Simulation summary

## Cs2 Ga1 O4 Sc1 (No. 10)
MACE-MPA-0 (machine-learned potential) results
K0: 93 GPa

## C1 Se2 Ta1 V1 (No. 156)
HSE06+D3(BJ) results
K0: 98 GPa

## Al1 Bi3 Ga3 N1 (No. 25)
DFT (PBEsol) results
K0: 50 GPa

## BaPb2SrO4 (P4/mmm)
SevenNet-l3i5 (machine-learned potential) results
K0: 73 GPa